DFT results

Pd3Te4 [C2/m], (100) surface / RPBE / E<sub>ad</sub> of H using RPBE 0.54 eV
Ti<sub>3</sub>SnO<sub>8</sub> [P2, monoclinic] / an optimally tuned hybrid (PBE-based) / optimally tuned α<sub>SR</sub> 22.1 % / spread of the WF selected for tuning 1.03 Å²